Ge2C3 (space group C2/m); r2SCAN; formation energy: 0.96 eV/atom
Pd2La2O5 (space group P4_2/m); WC (remark: doubtful: it includes the strain energy of another functional's geometry); formation energy: -2.22 eV/atom
InSe (space group F-43m); RPA@r2SCAN; formation energy: -0.24 eV/atom [measured: InSe (rhombohedral, R3m): formation enthalpy -0.6115 eV/atom (298 K)]
Nb2Se5 (space group C2/m); r2SCAN; formation energy: -0.55 eV/atom
In3Te2S2 (space group C2/m); TM (remark: doubtful: it includes the strain energy of another functional's geometry); formation energy: -0.44 eV/atom
Ca2RbO6At (space group R-3); HSE06; formation energy: -1.67 eV/atom
chalcopyrite AlAgS2; optPBE-vdW; formation energy: -0.91 eV/atom
SnZnCu2Se3S (space group Cm); MS2 (remark: doubtful: it includes the strain energy of another functional's geometry); formation energy: -0.36 eV/atom
W3Te (space group Pm-3n); PBEsol; formation energy: 0.75 eV/atom
CuYOS (space group R-3m); r2SCAN; formation energy: -2.28 eV/atom
Pt6TiHf2Sr3 (space group Cmmm); AM05 (remark: doubtful: it includes the strain energy of another functional's geometry); formation energy: -0.80 eV/atom
Sn4AsI3Br2 (space group C2/m); r2SCAN; formation energy: -0.56 eV/atom
Bi2LaLi2Na (space group P-3m1); PBEsol; formation energy: -0.73 eV/atom
YZn3Sb3 (space group P63/mmc); vdW-DF-C09 (remark: doubtful: it includes the strain energy of another functional's geometry); formation energy: -0.16 eV/atom
KNaRb2H4 (space group Cmmm); HSE06; formation energy: -0.15 eV/atom
RhHfLiSi (space group F-43m); PBEsol; formation energy: -0.81 eV/atom